First-principles data

Q: What does PBEsol give for TiOsFeAl (No. 216)?
A: The lowest zone-centre optic mode frequency (negative when imaginary) is 194.8 cm-1.

Q: What does PET-OMat-S+D3(BJ) (machine-learned potential) give for TiZr2S5Se (No. 8)?
A: The lowest zone-centre optic mode frequency (negative when imaginary) is -32.48 cm-1.

Q: What does PBEsol give for Lu2InSi2 (No. 71)?
A: The lowest zone-centre optic mode frequency (negative when imaginary) is 81.57 cm-1.

Task: estimate the EAM (force field) result for Co5Ni7 (No. 65).
Answer: lowest zone-centre optic mode frequency (negative when imaginary) 90.74 cm-1

Q: What does PET-OMat-S (machine-learned potential) give for Nb5CrMn4 (No. 123)?
A: The lowest zone-centre optic mode frequency (negative when imaginary) is 56.47 cm-1.

Task: estimate the rVV10 result for C12H4F4Cl2O2 (P-1).
Answer: lowest zone-centre optic mode frequency (negative when imaginary) 34.62 cm-1

Task: estimate the PBEsol result for MgAsF5 (Immm).
Answer: lowest zone-centre optic mode frequency (negative when imaginary) -267.3 cm-1, ε∞ (isotropic average) 2.726 and n∞ (orientational average) 1.651

Q: What does r2SCAN give for LiMgPdPb (No. 216)?
A: The lowest zone-centre optic mode frequency (negative when imaginary) is 106.4 cm-1.

Task: estimate the MACE-MPA-0 (machine-learned potential) result for PbSnSe3 (No. 127).
Answer: lowest zone-centre optic mode frequency (negative when imaginary) -79.00 cm-1

Q: What does PBEsol give for CuAu-ordered In0.5Ga0.5P (+2.4% (001) biaxial strain, out-of-plane dimension fixed)?
A: The lowest zone-centre optic mode frequency (negative when imaginary) is 83.00 cm-1.

Q: What does PET-OMat-S (machine-learned potential) give for Cr3W6Mo2 (No. 12)?
A: The lowest zone-centre optic mode frequency (negative when imaginary) is 60.88 cm-1.

Task: estimate the MACE-MPA-0 (machine-learned potential) result for CaTiAs2O8 (P-3) (remark: doubtful).
Answer: lowest zone-centre optic mode frequency (negative when imaginary) -107.2 cm-1